{"compound": "CuNiF4", "space_group": "Cmmm", "system": "uniaxially strained by +1.5% along [100]", "method": "DFT (PBE)", "remark": "doubtful", "lattice constant a [Å]": 6.752, "b [Å]": 6.769, "lattice parameter c [Å]": 3.098, "D_calc [g/cm^3]": 4.650, "mean nearest-neighbour (NN) spacing [Å]": 2.024, "shortest F–neighbor distance in the first coordination shell [Å]": 2.012}